{"compound": "C₂TaZr", "space_group": "P4/mmm", "method": "PBEsol", "electronic DOS in a window of about ±0.2 eV centered on the Fermi energy [states/eV per atom]": 0.283, "mean magnitude of the group velocity on the Fermi surface [10⁵ m/s]": 7.426, "unscreened plasma energy averaged over polarisation directions [eV]": 6.353, "ħω_p,ab [eV]": 6.249, "free-carrier plasma energy in the c direction [eV]": 6.556, "direction-averaged resistivity scaling figure of merit (ρ_0λ) [10⁻¹⁶ Ω m²]": 9.853}